## Zn-doped Σ11 (113)[1-10] symmetric tilt grain boundary in bcc Mo, solute swapped for a Mo atom 1.5 Å from the plane of the boundary, one per 0.99 nm² of boundary area
r2SCAN meta-GGA results
remark: this method missed its lab check
dopant or impurity segregation energy, bulk Mo substitutional site as zero (negative if trapped): -0.46 eV